Compound & Symmetry & Functional & Remark & θ$_{D}$^el [K] \\
\hline
Hf$_{2}$AlC & No. 160 & DFT-PBEsol & - & 420.1 \\
ScNaTe$_{2}$ & No. 164 & vdW-DF2 & - & 216.7 \\
LaPd2Sb & R-3m & DFT-PBEsol & - & 215.5 \\
YLuH$_{4}$S$_{4}$Cl$_{2}$ & No. 6 & PET-MAD-S 1.6 (machine-learned potential) & - & 236.0 \\
TiNbCu4Al2 & Pmm2 & DFT-PBEsol & - & 434.5 \\
TiNbZn2 & P4/mmm & DFT-PBEsol & - & 389.9 \\
AlB$_{3}$P$_{2}$As$_{2}$ & No. 156 & DFT-PBEsol & - & 573.8 \\
Pd$_{2}$AgAl & No. 123 & DFT-PBEsol & - & 325.2 \\
BeMn3Se4 & Cm & SevenNet-0+D3(BJ) (machine-learned potential) & doubtful & 219.6 \\
KGeAs & No. 186 & DFT-PBEsol & - & 264.3 \\
CaAgZn$_{2}$ & No. 160 & DFT-PBEsol & - & 245.0 \\
La2ZnSi & Pmc21 & DFT-PBEsol & - & 226.0 \\
HfTaTi$_{2}$N$_{4}$ & No. 65 & DFT-PBEsol & - & 641.0 \\
Mg$_{3}$PI$_{3}$ & No. 6 & DFT-PBEsol & - & 160.8 \\
In$_{4}$AlAs$_{2}$Sb$_{3}$ & No. 44 & PET-OMAD-S (machine-learned potential) & - & 211.6 \\
TaPd & No. 123 & DFT-PBEsol & - & 319.0 \\
ZrIn$_{2}$Al & No. 139 & DFT-HSE06 & - & 371.6 \\
CaZrSiGeO$_{7}$ & No. 1 & rigid-ion Morse (force field) & - & 577.2 \\
ScInAl$_{2}$O$_{6}$ & No. 164 & DFT-PBEsol & - & 676.1 \\
In2SnGeSe4 & P2/m & DFT-r2SCAN & - & 218.2 \\
KTlI$_{2}$ & No. 160 & WC & - & 102.0 \\
NaLiZnSe2 (sodium lithium zinc selenide) & P3m1, #156 & DFT-PBEsol & - & 271.0 \\
IrAg$_{2}$Cu$_{3}$ & No. 10 & DFT-PBEsol & - & 288.5 \\
Cu$_{2}$ZnCl$_{4}$ & No. 111 & DFT-PBEsol & - & 211.1 \\